Computed values

With B2GP-PLYP-D3(BJ)//ωB97X-D3(BJ), we obtain for the gas-phase dissociation AlBr3(NHMe2) → AlBr2(NHMe2) + Br (remark: not checked against measurements) a BDE at 0 K of 4.61 eV.
With r²SCAN-D4//ωB97X-D3(BJ), we obtain for the gas-phase dissociation WOF4 → WOF3 + F (remark: not checked against measurements) a BDE at 0 K of 5.75 eV.